We ran r2SCAN+rVV10 on a Hf atom (in C8H21HfN2; bonded to H and 2 N, and to 2 O of the surface) of the adsorbed product of the step O-Hf(NEt2)3* → O-HfH(NEt2)2* + EtN=CHMe (earlier: Hf(NEt2)4 binds at O-H and loses NEt2 as HNEt2) on OH-terminated α-cristobalite SiO₂(101) bearing 4.9 single Si–OH groups per square nanometer (adsorbate coverage of 0.61 per nm²) (remark: the product may have lower forms) and found that its bond length Hf-H is 1.89 Å, its shortest bond length Hf-N is 2.01 Å, its longest bond length Hf-N is 2.02 Å, its shortest bond length Hf-O (to the surface) is 1.96 Å, its longest bond length Hf-O (to the surface) is 2.49 Å and its height above the adsorbate-free surface's top heavy atom is 1.3 Å.